Computed values

r²SCAN run on Hf2CuAl (P4/mmm, tetragonal) finished: absorptive part of the interband relative permittivity at 0.5 eV = 57, absorptive part of the interband relative permittivity at 0.75 eV = 52, absorptive part of the interband relative permittivity at 1 eV = 39, absorptive part of the interband relative permittivity at 1.25 eV = 29, absorptive part of the interband relative permittivity at 1.5 eV = 29, absorptive part of the interband relative permittivity at 2 eV = 22
r²SCAN run on SrMgPd2Al (I-4m2, tetragonal) finished: absorptive part of the interband relative permittivity at 3 eV = 6.1, absorptive part of the interband relative permittivity at 5 eV = 3.1
r²SCAN run on Pd2AuZn4 (I4/mmm, tetragonal) finished: absorptive part of the interband relative permittivity at 0.5 eV = 123, absorptive part of the interband relative permittivity at 0.75 eV = 61, absorptive part of the interband relative permittivity at 1 eV = 36, absorptive part of the interband relative permittivity at 1.25 eV = 21, absorptive part of the interband relative permittivity at 1.5 eV = 17, absorptive part of the interband relative permittivity at 2 eV = 7.0
r²SCAN run on La2Pd4GeP3 (P4mm, tetragonal) finished: absorptive part of the interband relative permittivity at 0.5 eV = 31, absorptive part of the interband relative permittivity at 0.75 eV = 21, absorptive part of the interband relative permittivity at 1 eV = 14, absorptive part of the interband relative permittivity at 1.25 eV = 17, absorptive part of the interband relative permittivity at 1.5 eV = 18, absorptive part of the interband relative permittivity at 2 eV = 12
r²SCAN run on MnPdAuIn (F-43m, cubic) finished: absorptive part of the interband relative permittivity at 3 eV = 11, absorptive part of the interband relative permittivity at 5 eV = 6.4
r²SCAN run on Ca2Ir3ZnGa4 (P-4m2, tetragonal) finished: absorptive part of the interband relative permittivity at 0.5 eV = 102, absorptive part of the interband relative permittivity at 0.75 eV = 70, absorptive part of the interband relative permittivity at 1 eV = 50, absorptive part of the interband relative permittivity at 1.25 eV = 31, absorptive part of the interband relative permittivity at 1.5 eV = 24, absorptive part of the interband relative permittivity at 2 eV = 15
r²SCAN run on Ta5W4Cr (P4/mmm, tetragonal) finished: absorptive part of the interband relative permittivity at 0.5 eV = 51, absorptive part of the interband relative permittivity at 0.75 eV = 26, absorptive part of the interband relative permittivity at 1 eV = 22, absorptive part of the interband relative permittivity at 1.25 eV = 26, absorptive part of the interband relative permittivity at 1.5 eV = 21, absorptive part of the interband relative permittivity at 2 eV = 16
r²SCAN run on ZnIn3 (R-3m) finished: absorptive part of the interband relative permittivity at 0.5 eV = 43, absorptive part of the interband relative permittivity at 0.75 eV = 26, absorptive part of the interband relative permittivity at 1 eV = 17, absorptive part of the interband relative permittivity at 1.25 eV = 19, absorptive part of the interband relative permittivity at 1.5 eV = 25, absorptive part of the interband relative permittivity at 2 eV = 31
r²SCAN run on Sc3ZrPt12 (P4/mmm) finished: absorptive part of the interband relative permittivity at 0.5 eV = 16, absorptive part of the interband relative permittivity at 0.75 eV = 24, absorptive part of the interband relative permittivity at 1 eV = 18, absorptive part of the interband relative permittivity at 1.25 eV = 18, absorptive part of the interband relative permittivity at 1.5 eV = 20, absorptive part of the interband relative permittivity at 2 eV = 34
r²SCAN run on AgAu6Al2 (C2/m, monoclinic) finished: absorptive part of the interband relative permittivity at 3 eV = 5.7, absorptive part of the interband relative permittivity at 5 eV = 4.4
r²SCAN run on Ca2Ni3GaGe4 (P-4m2) finished: absorptive part of the interband relative permittivity at 0.5 eV = 71, absorptive part of the interband relative permittivity at 0.75 eV = 34, absorptive part of the interband relative permittivity at 1 eV = 29, absorptive part of the interband relative permittivity at 1.25 eV = 21, absorptive part of the interband relative permittivity at 1.5 eV = 13, absorptive part of the interband relative permittivity at 2 eV = 13
r²SCAN run on HfMnNi6 (P4/mmm, tetragonal) finished: absorptive part of the interband relative permittivity at 0.5 eV = 34, absorptive part of the interband relative permittivity at 0.75 eV = 33, absorptive part of the interband relative permittivity at 1 eV = 45, absorptive part of the interband relative permittivity at 1.25 eV = 39, absorptive part of the interband relative permittivity at 1.5 eV = 32, absorptive part of the interband relative permittivity at 2 eV = 32